Calculated properties

[optB88-vdW//rev-vdW-DF2] reaction SiH3Cl* → SiH2Cl* + H* on Si-terminated NbSi2(10-12) precovered with 3.9 N(CH3)2 per nm², surface cell area 1.53 nm² (remark: not checked against measurements; an adsorbed state may be short-lived): ΔE_rxn (species adsorbed separately) = -0.53 eV
[r2SCAN] a-In–Ga–Zn–O with cation ratio In:Ga:Zn = 2:3:1, O atom (bonded to 1 In, 1 Ga and 1 Zn; to 1 In, 2 Ga and 1 Zn without the defect; 2.88 Å from the defect) at interstitial H (charge -1; as a hydroxyl; nearest metals Ga at 2.4 Å, Ga at 2.8 Å, Zn at 2.8 Å, In at 2.9 Å and In at 3.1 Å) (remark: such values missed their lab check; a learned potential made the glass; it may ionize in a larger cell; metals trap two of the electrons, and in HSE06 such forms are almost never as stable as charge +1; includes a lasting rearrangement of the glass): nuclear quadrupole coupling constant C_Q of ¹⁷O = 5.37 MHz, EFG asymmetry parameter η = 0.35
[LC-ωPBE-D3(BJ)/SMD//B3LYP-D4] SiF3–NHSi(CH3)3 + H2O (aqueous Si–N cleavage assisted by H3PO4, SiCN cluster model), 3 additional explicit waters, etchant concentration 1 mol/L, associative mechanism, alternative to the lowest-energy path located (remark: this method missed its lab check; ωB97M-V's Si-N barriers are far below those from measured etch rates): overall free-energy barrier ΔG‡ (25 °C, largest climb from the reactants or any earlier minimum) = 65.4 kJ/mol
[LAK on r2SCAN geometries] gallium zinc oxide (amorphous, 2 Ga per 1 Zn), Ga atom (bonded to 4 O at 1.82 to 1.99 Å), quenched sample no. 4, free of defects (remark: such values missed their lab check; a learned potential made the glass): ⁷¹Ga QCC (C_Q) = 26.1 MHz
[HSE06] Si(110) with an overlayer of SiO2, added B atom (bonded to 2 O at 1.36 Å and 1 Si at 2.07 Å; 1.0 Å into the amorphous SiO2 from the interface) at a Si dangling bond (backed by two O and one Si) with B in place of the Si (charge 0; 1.0 Å into the amorphous SiO2 from the interface) in a stack (remark: one small model of the interface): B IAO charge (ground state) = 0.42 e
[TASK] Hf replacing Si near the interface of HfO2 on Si(001), 1.3 Å into the Si from interface 2, the lower (001) face of Si against HfO2, at a site bonded to 4 Si (remark: one site in one model; a metastable level in HSE06; includes a wider rearrangement of the stack): thermodynamic transition level ε(-1/-2) relative to the Si valence band maximum = 0.94 eV
[LAK + defect scattering theory] silver (Ag) (space group Fm-3m, cubic), N_{i}-V_{Ag}: residual resistivity increase per at.% of defects, dilute limit = 9.87 μΩ cm per at.%
[PBE0-D3(BJ)//ωB97X-D3(BJ)] gaseous NbF5(PMe3), name: pentafluoro(trimethylphosphine)niobium (remark: not checked against measurements): vertical IP = 9.92 eV, ionization energy (adiabatic, cation in loosely held pieces) = 8.44 eV, vertical EA = 0.58 eV, electron affinity E(optimized neutral) − E(optimized anion) = 1.30 eV, anion vertical electron detachment energy (VEDE) = 1.95 eV
[HSE06-D3(BJ)//r2SCAN+rVV10] (001) facet of SnF4, reaction SnBr* + 3 F* → Sn vacancy + SnF3Br(g) at a top Sn atom (originally bonded to 6 F), 1.65 nm² surface cell (remark: not checked against measurements): E_des of the etch product = 3.99 eV
[r2SCAN] Mg at the (20-21)[1-210] symmetric tilt grain boundary in hcp Ru, one solute atom per 0.72 nm² (remark: this method missed its lab check): segregation energy at the preferred site with respect to the substitutional position in bulk Ru (negative = exothermic) = -0.99 eV
[PBEsol with a finer k-mesh on r2SCAN+rVV10 geometries] a shorted capacitor of polar (Pca21) Hf0.5Zr0.5O2 (001) between W(110) electrodes, 8 cation planes thick, ordered alloy, bcc W strained to fit the film, abrupt single-domain model, polarization counted from cubic fluorite, with Ta in place of all the outermost cations and 1/2 O added for each outermost cation at its top interface, at the bottom electrode (remark: the same calculation in r2SCAN+rVV10 missed its lab check; includes any change in the interface's bonding): change in electron Schottky barrier height on polarization reversal (P away from minus toward the electrode) = -0.48 eV
[r2SCAN+rVV10] bare Ge(001)-2×1, band of the antisymmetric As-H stretch of AsH2 bonded to Ge (one mode per cell) at the reacting site after the step AsH3(g) → AsH2* + H* (at the two atoms of one dimer (bare Ge and bare Ge)), cell area 2.6 nm² (remark: not checked against measurements; the product may have lower forms): out-of-plane IR intensity per cell = 4.4 km/mol
[r2SCAN+rVV10] La-doped, O-deficient Pca2_1 HfO2 with La on 6.25% of cation sites and O vacancies on 1.56% (charge-compensating) plus 3.12% (uncompensated) of the O sites, zero external stress, single Hf30La2O61 SQS cell, concerted ferroelectric switching via tetragonal geometry (remark: an electronic state is unsure; the tetragonal structure is distorted): average anion displacement relative to the cations = 0.513 Å, anion effective charge Z_eff averaged over its displacement = -1.87 e
[PBEsol on HSE06 geometries] a-Al2O3 on (-201)-oriented β-Ga2O3, O vacancy (charge 0; 4.4 Å into the amorphous Al2O3 from the interface; nearest its centre are Al at 1.7 Å, Al at 1.9 Å and Al at 1.9 Å) in a stack (remark: atoms' shifts narrowly missed their lab check; one small model of the interface; the glass has partly ordered): initial-state Al 2p core-level shift (CLS) in binding energy due to the defect for a single atom at 3.6 Å from its centre (higher in value of 2 inequivalent sites there) = 0.06 eV, defect-induced initial-state O 1s CLS of a single atom at 3.6 Å from the centre of the defect = -0.01 eV
[HSE06//r2SCAN+rVV10] initially bare SrO-terminated tetragonal SrTiO3(001) surface with 2 Cl in place of each of 5.0 O per nm², reaction O(surface) + Cl2(g) → 2 Cl(surface) + 1/2 O2(g), 1.21 nm² surface cell (remark: not checked against measurements; a rebuilt layer, which a real surface needn't reach): mean energy change of the reaction on going from zero to this coverage = -1.77 eV
[G0W0@ωB97X-D3(BJ)//ωB97X-D3(BJ)] gaseous Pt(OH)(acac), name: (acetylacetonato)(hydroxo)platinum (remark: not checked against measurements): vertical ionization energy from occupied level 7 (counted from the HOMO, degenerate levels as one) = 12.1 eV, vertical ionization energy from occupied level 8 (counted from the HOMO, degenerate levels as one) = 12.7 eV, vertical ionization energy from occupied level 9 (counted from the HOMO, degenerate levels as one) = 13.3 eV, vertical ionization energy from occupied level 10 (counted from the HOMO, degenerate levels as one) = 13.8 eV, vertical ionization energy from occupied level 11 (counted from the HOMO, degenerate levels as one) = 14.2 eV, vertical ionization energy from occupied level 12 (counted from the HOMO, degenerate levels as one) = 14.7 eV
[HISS] m-zirconia, Tc_{Zr}, total magnetic moment 2 μB for q = +1 and 3 μB for q = 0: ΔQ in the one-dimensional configuration coordinate diagram (+1/0) = 3.57 amu^½ Å, largest atom displacement on changing charge state, +1/0 = 0.42 Å
[B3LYP-D4/C-PCM] the second transition state in the aqueous cleavage of the Si-C bond of Si(OH)3-C6H5 (a cluster model of a low-k film, as made or after a plasma) by HF, 3 further explicit waters, etchant at 1 mol/L, direct path with no adduct; at this point: Si-F forms and Si-C breaks: Si–C_LG distance (LG: leaving group) = 2.197 Å, absolute value of the imaginary frequency = 172 cm⁻¹, r(Si–F, forming) = 2.570 Å, angle θ between the incipient bond and the bond to the leaving group (LG) = 166 degrees
[RPBE] a single Y adatom on bare θ-TaN(0001), ending in Ta (remark: the same calculation in r2SCAN+rVV10 missed its lab check on barriers): minimum activation energy for surface diffusion by hopping = 0.105 eV
[rev-vdW-DF2] AlH3(N(CH3)3) adsorbed on the Al/Co-terminated (110) surface of CoAl, precovered with 6.6 CO/nm², surface cell area 0.91 nm²: Bader charge on the adsorbate (net) = 0.40 e, adsorption-induced work function change = -2.14 eV, harmonic ν_max of the adsorbate = 3062 cm⁻¹
[LAK on r2SCAN geometries] anatase-phase TiO2 (space group I41/amd) with 6.25% of the Ti atoms replaced by Sb (1.8×10²¹ cm⁻³), neutral dopants on a regular lattice, r2SCAN cell of the dopant-free crystal, SOC off (remark: not checked against measurements): rigid-band Fermi level above the CBM of the pristine host at the same electron density = 0.437 eV, Fermi-level density of states N(E_F) for the same number of electrons in rigid host bands = 8.8e+21 per eV per cm³
[r2SCAN+rVV10] Si(OEt)4 adsorbed on bare Al(111), molecularly adsorbed at 0.91 per nm² (remark: some Bader basins are ill defined): Bader charge on the adsorbate (net, positive for electron loss) = -0.26 e
[r2SCAN] rhombohedral lanthanum aluminate, Ta_{i} (remark: the spin is unsure; a lower state may be missing; the guest may have taken a host atom's site; this charge state isn't settled): m_loc(Ta), q = +4, PAW-sphere projection = 0.02 μB
[ωB97M(2) with measured sublimation enthalpies and rev-vdW-DF2's formation energy of the solid] reaction Ti(CH3)2Cp2(g) + 2 SiH3CH3(g) → TiSi2(s) + 14/3 CH3CCH(g) + 14/3 H2(g) (remark: the same calculation in ωB97M-V missed its lab check): ΔH_r at 298 K = 7.70 eV